First-principles data

When orthorhombic Pt$_{2}$CoNiCu$_{4}$Al$_{8}$ (Fmm2) is calculated with WC (remark: doubtful: it includes the strain energy of another functional's geometry), the mixing energy relative to PtNiCu$_{2}$Al$_{4}$ and PtCoCu$_{2}$Al$_{4}$ in the Pmm2 structure is 0.880 meV/atom.